Computed values

formula  space group  case  method  remark  photon energy at which absorption reaches 1 per μm [eV]
tetragonal KAlTe2  I4/mcm, #140  gap: HSE06, wavelength: 589, thickness: 500  r²SCAN with independent particles and HSE06's gap, where absorption reaches 1 per μm  0.67 eV above the gap  3.23
monoclinic Ga2Al4O9  C2/m, #12  -  r²SCAN with independent particles and HSE06's gap, where absorption reaches 1 per μm  by direct transitions alone, 0.17 eV above the indirect gap  5.72